Simulation summary

Compound  Symmetry  Case  Method  Density of states within about 0.4 eV of the Fermi level [states/eV per atom]
famatinite-type Cu<sub>3</sub>SbSe<sub>4</sub>  -  Pt substituting for Sb (Pt<sub>Sb</sub>), 1 of 4 replaced  r2SCAN meta-GGA  0.385
Co<sub>3</sub>V  Pm-3m  Pd substituting for vanadium (Pd<sub>V</sub>), 1 of 8 replaced  HSE06 hybrid DFT  0.439